With GGA-PBEsol, we obtain for a Ti interstitial (Ti_i) in TiSi2 in #70 (a < b < c axis setting) (remark: the same calculation in r2SCAN missed its lab check on diffusion in compounds) a migration barrier along the a axis of 0.94 eV, a diffusion activation energy Q along the a axis, defect formation plus migration, stoichiometric composition at 300 °C of 5.03 eV, a migration energy along the b axis of 1.04 eV, an E_f + Em for diffusion along [010], stoichiometric crystal at 300 °C of 5.13 eV, a migration barrier along c of 0.94 eV and a c-axis diffusion activation energy Q, E_f + Em, stoichiometric composition at 300 °C of 5.03 eV.
With RPBE, we obtain for diffusion of the Ag_Nb-Va_Nb complex in Nb in #229 (path: the lowest for long-range travel) a diffusion barrier of 0.61 eV.
With GGA-PBEsol, we obtain for complex of one Al atom on an Hf site and one Hf vacancy in AlHf in #63 (remark: the same calculation in r2SCAN missed its lab check on diffusion in compounds; its lowest form is Al vacancy plus 2 × Al on Hf's site; a lower path may exist) a migration barrier along the a axis of 1.80 eV, a diffusion activation energy Q along the a axis, defect formation plus migration, stoichiometric composition at 300 °C of 5.55 eV, a migration barrier along the a axis relative to the lowest metastable state on the path of 1.65 eV, a migration energy along the b axis of 2.05 eV, an E_f + Em for diffusion along [010], stoichiometric crystal at 300 °C of 5.80 eV and a transition-state energy for migration along the b axis, referenced to the unreconstructed defect of 1.90 eV.
With GGA-PBEsol, we obtain for a Si interstitial (Si_i) in ZrSi in #63 (remark: the same calculation in r2SCAN missed its lab check on diffusion in compounds) a migration barrier along the a axis of 1.48 eV, a diffusion activation energy Q along the a axis, defect formation plus migration, stoichiometric composition at 300 °C of 5.91 eV, a migration barrier along c of 2.00 eV and a c-axis diffusion activation energy Q, E_f + Em, stoichiometric composition at 300 °C of 6.43 eV.
Calculations on the Al surface vacancy on CsCl-structured NiAl(211) with mixed Al–Ni termination (bulk-truncated surface) with r²SCAN (remark: this method missed its lab check on pure metals' adatoms) yield a migration energy along [01-1] of 1.31 eV and a Q∥ (E_f + Em) for diffusion parallel to [01-1], stoichiometric crystal at 300 °C of 1.98 eV.
Calculations on diffusion of the Ni vacancy in bulk NiSi2 with r²SCAN (remark: this method missed its lab check) yield a migration barrier Em of 2.23 eV.
With optB86b-vdW on r2SCAN geometries, we obtain for W diffusing by the vacancy mechanism in AlTi2N in #194 (substitutional on the Al site, paired with V_Al) (remark: not checked against measurements; activation energies built on it missed their lab check) an Em in the (001) plane of 1.00 eV and a maximum saddle-point energy of the dopant-moving jumps, with the lowest dopant–vacancy pair as zero of 1.00 eV.
Calculations on Li diffusing interstitially in AlTiN2 in #141 (ordered phase of the alloy) with PBEsol on r2SCAN geometries (remark: not checked against measurements) yield a migration energy along [001] of 0.93 eV, an Em (3D) of 1.38 eV and an E_sol of Li at the highest saddle point (μ_Li = E_bulk) of 5.22 eV.
With rev-vdW-DF2, we obtain for diffusion of the Co vacancy in bulk B20 CoSi (remark: the same calculation in r2SCAN missed its lab check; the saddle's electronic state is unsure) a migration barrier Em of 3.07 eV.
Calculations on the Si adatom on TaSi2(10-12) (C40 phase, Si-terminated) (lowest-energy termination, no surface reconstruction) with GGA-PBEsol (remark: the same calculation in r2SCAN missed its lab check on pure metals' adatoms; uses lower magnetic states in which it wasn't relaxed; this ideal face wouldn't be stable in equilibrium) yield a migration energy along [010] of 0.75 eV, a migration energy barrier Em along [010] with respect to the path's lowest metastable configuration of 0.47 eV, a migration energy barrier transverse to [010] of 0.89 eV and an ETS − E(lowest metastable state) on the migration path across [010] of 0.71 eV.
With HSE, we obtain for diffusion of the Y_Al-Va_Al complex in α-Al2O3 in #167 (path: the lowest for long-range travel, charge -3) (remark: not checked against measurements) a diffusion barrier of 2.41 eV.
With GGA-PBEsol, we obtain for Lu on Si's site paired with one Si vacancy in LuSi in Cmcm (remark: the same calculation in r2SCAN missed its lab check on diffusion in compounds; a lower path may exist) a migration energy along the b axis of 3.97 eV and an E_f + Em for diffusion along [010], stoichiometric crystal at 300 °C of 9.28 eV.
Calculations on diffusion of the In_Ta-Va_Ta complex in WC-type TaN (path: the lowest for long-range travel within one plane) with RPBE (remark: not checked against measurements) yield a diffusion barrier of 3.74 eV.
With GGA-PBEsol, we obtain for diffusion of the Be_Al-Va_Al complex in wurtzite AlN (path: the lowest for long-range travel within one plane, charge -4) (remark: the pair may not be bound; not checked against measurements) a diffusion barrier of 1.95 eV.
With r²SCAN, we obtain for Li diffusing interstitially in diamond-cubic Ge (path: the lowest for long-range travel, charge +1) a diffusion barrier of 0.47 eV.
Calculations on Ni migration by the interstitial mechanism in monoclinic HfO2 in P21/c (path: the lowest for long-range travel within one plane, charge 0) with HSE (remark: not checked against measurements) yield a diffusion barrier of 1.82 eV, a ΔVm (> 0 if the migration barrier rises under compression) of 8.0 Å³, a dE_m/dε for in-plane biaxial strain, (001) plane (ε > 0 in tension) of -114 meV/% and a strain derivative of the migration barrier for uniaxial stress along [100] (tensile strain positive) of -74 meV/%.
With r²SCAN, we obtain for Zn migration by the interstitial mechanism in ZrN in Fm-3m (remark: not checked against measurements) an Em (3D) of 2.06 eV, an E_sol of Zn at the highest saddle point (μ_Zn = E_bulk) of 9.98 eV, an E_int − E_min, with E_int for the true interstitial and E_min for the lowest-energy form, on a host site of 0.92 eV and a diffusion barrier between interstitial sites, excluding paths that rest on a host atom's site of 1.14 eV.
Calculations on Cu migration by the vacancy mechanism in Au in Fm-3m (path: the lowest for long-range travel, on Au's site, paired with a vacancy of Au) with r²SCAN yield a diffusion barrier of 0.51 eV.
With PBEsol on r2SCAN geometries, we obtain for Zn migration by the interstitial mechanism in HfN in Fm-3m (remark: not checked against measurements) an Em (3D) of 2.54 eV, an E_sol of Zn at the highest saddle point (μ_Zn = E_bulk) of 10.97 eV, an E_int − E_min, with E_int for the true interstitial and E_min for the lowest-energy form, on a host site of 1.40 eV and a diffusion barrier between interstitial sites, excluding paths that rest on a host atom's site of 1.13 eV.
With RPBE, we obtain for Ag migration by the vacancy mechanism in MnP-type NiSi in Pnma (path: the lowest for long-range travel, on Ni's site, paired with a vacancy of Ni) (remark: not checked against measurements) a diffusion barrier of 2.38 eV.
Calculations on Al diffusing interstitially in cubic diamond (C) (path: the lowest for long-range travel, charge +1) with r²SCAN yield a diffusion barrier of 0.49 eV.
With GGA-PBEsol, we obtain for Ti diffusing interstitially in wurtzite GaN in #186 (path: the lowest for long-range travel within one plane, charge +2) (remark: a change of spin could lower the barrier; not checked against measurements) a diffusion barrier of 1.72 eV and a ΔVm (> 0 if the migration barrier rises under compression) of 6.9 Å³.
With GGA-PBEsol, we obtain for F diffusing interstitially in rutile SnO2 in #136 (path: the lowest for long-range travel along one line, charge +1) (remark: not checked against measurements) a diffusion barrier of 1.39 eV.
Calculations on a vacant Pd site (VPd) in AlPd in #198 with RPBE (remark: the same calculation in r2SCAN missed its lab check on diffusion in compounds) yield a diffusion barrier of 1.75 eV and an activation energy for diffusion (formation + migration), stoichiometric crystal at 300 °C of 3.23 eV.